DFT results

tetragonal Co4Ga3Ge (space group P4/mmm, tetragonal), Ni_Co center (8-fold site), 1 out of 16 / DFT (r2SCAN) (remark: doubtful: the average over energy may be far from the value at the Fermi level itself, and can even change the other way) / spin polarisation of the electronic states near the Fermi level 17.03 %
tetragonal MgRh2W (space group P4/mmm, tetragonal) / PET-OMat-S (machine-learned potential) / C44 112.8 GPa / Hill-averaged Poisson ratio 0.271 / longitudinal wave velocity of the polycrystalline aggregate 5.000 km/s / isotropic aggregate V_S 2.801 km/s / θ_D^el 375.6 K
monoclinic AlCu2S3 (space group Cm, monoclinic) / BEEF-vdW / density of states N(E) averaged over approximately E_F ± 0.4 eV 0.550 states/eV per atom
LaZn2GaAl, (100) film, about 10 Å thick ({100} on the underlying tetragonal axes), with Pb for the outermost Al / hybrid DFT (HSE06) / work function φ 3.89 eV
Sr2IrPtSn4 (space group Amm2) / BEEF-vdW / computed electronic band gap 0.00 eV
monoclinic Ag2F4ORuS (space group Cm, monoclinic) / r2SCAN+rVV10 (remark: doubtful: the cell and its end members may not have kept one structure) / ΔE_mix vs. C2/m RuAg2O2F4 and C2/m RuAg2S2F4 68.05 meV atom⁻¹
(001) tetragonal Ni4P2Ta surface (space group P4_2/mnm, tetragonal), 5.2 Å thick / DFT-PBEsol / density of states N(E) averaged over approximately E_F ± 0.2 eV 0.908 states/eV per atom
(110) tetragonal FeIrTi2 surface (space group P4/mmm, tetragonal), 6.3 Å thick / DFT (r2SCAN) (remark: doubtful) / computed electronic band gap 0.00 eV